## heteroepitaxial Si₀.₅Ge₀.₅ on Si(001) constrained to the substrate's in-plane lattice constant, Ge atom (bonded to 2 Si at 2.41 to 2.49 Å and 1 Ge at 2.47 Å; 2.0 Å from the defect's centre; 6.2 Å into the Si0.5Ge0.5 from the interface) at a Ge vacancy (charge -1; spin moment 1 μB; 4.9 Å into the Si0.5Ge0.5 from the interface) in a stack
PBEsol ΔSCF on HSE06 geometries results
remark: atoms' shifts narrowly missed their lab check; one small model of the interface
Ge 2p initial-state shift referenced to the same atom without the defect: -0.52 eV
final-state term of ΔE_B(Ge 2p) relative to the same atom in the defect-free model: -0.20 eV